Formula & Symmetry & Case & Theory & Remark & Change in defect formation energy at -1.5% volumetric strain under hydrostatic deformation, charge state 0 [meV] & Change in defect formation energy at +1.5% volumetric strain under hydrostatic deformation, charge state 0 [meV] & Strain-induced shift in formation energy under -2% in-plane biaxial strain on (001), charge state q = 0 [meV] & Strain-induced shift in formation energy under +2% in-plane biaxial strain on (001), charge state q = 0 [meV] & Change in defect formation energy at -1% strain under uniaxial stress along [100] for charge state 0, most favorable orientation [meV] & Change in defect formation energy at +1% strain under uniaxial stress along [100] for charge state 0, most favorable orientation [meV] \\
\hline
alpha-Al2O3 & No. 167 & (Cl_O–Ca_Al) defect complex, most stable geometry for each charge state & HSE06 & not checked against measurements & 542 & -533 & 1349 & -1298 & 206 & -250 \\